With r2SCAN, we obtain for orthorhombic V₂RhPt₃ (space group No. 25) a lattice parameter a of 2.717 Å, a b-axis length of 3.728 Å, a length of lattice vector c of 8.407 Å, a mass per unit volume of 15.40 g/cm3, an avg. NN distance rNN of 2.660 Å and a shortest nearest-neighbor distance of 2.634 Å. With PET-OMAD-S (machine-learned potential), we obtain for tetragonal IrPtGe₄ (space group No. 141) an E_form of -0.3 eV per atom. With PBEsol+DMFT, we obtain for Ni_Fe (site 2 of 2) in tetragonal Fe₂CoPt₃ (space group No. 123) (25% Ni doping) a largest persistent d-electron local moment in the paramagnet of 2.694 μB and a maximum equal-time d-shell moment of 2.899 μB. Calculations on cubic NaCaP (space group No. 216) with r2SCAN yield a cell volume per atom of 26 A^3/atom.